1. rhombohedral Sc2Zn15In2 (R-3m, rhombohedral): r2SCAN meta-GGA ρλ product along the least favorable axis 23.0 ×10⁻¹⁶ Ω m²
2. tetragonal Y2CuZn4Al3 (P-4m2, tetragonal): r2SCAN meta-GGA ρλ product along the least favorable axis 16.6 ×10⁻¹⁶ Ω m²
3. monoclinic La3Ga2Al4 (C2/m, monoclinic): r2SCAN meta-GGA ρλ product along the least favorable axis 27.5 ×10⁻¹⁶ Ω m²
4. SrLaAg4 (Immm): r2SCAN meta-GGA ρλ product along the least favorable axis 19.6 ×10⁻¹⁶ Ω m²
5. tetragonal Y2TiPt4Ga3 (P-4m2, tetragonal): r2SCAN meta-GGA ρλ product along the least favorable axis 56.8 ×10⁻¹⁶ Ω m², current spin polarization 2 %
6. tetragonal Ti4MnRu3 (P4/mmm, tetragonal): r2SCAN meta-GGA ρλ product along the least favorable axis 40.9 ×10⁻¹⁶ Ω m², current spin polarization -22 %
7. orthorhombic YAgZn3 (Cmcm, orthorhombic): r2SCAN meta-GGA ρλ product along the least favorable axis 16.7 ×10⁻¹⁶ Ω m²
8. tetragonal Mo5P4 (I4/m, tetragonal): r2SCAN meta-GGA ρλ product along the least favorable axis 40.0 ×10⁻¹⁶ Ω m²
9. orthorhombic LaMnSi2 (Pnma, orthorhombic): r2SCAN meta-GGA ρλ product along the least favorable axis 55.4 ×10⁻¹⁶ Ω m²
10. tetragonal Fe5Co3 (P4/mmm, tetragonal): r2SCAN meta-GGA ρλ product along the least favorable axis 13.5 ×10⁻¹⁶ Ω m², current spin polarization 91 %
11. orthorhombic V3Ni5 (Cmmm, orthorhombic): r2SCAN meta-GGA ρλ product along the least favorable axis 23.1 ×10⁻¹⁶ Ω m²
12. rhombohedral CaAgAl2 (R-3m, rhombohedral): r2SCAN meta-GGA ρλ product along the least favorable axis 22.0 ×10⁻¹⁶ Ω m²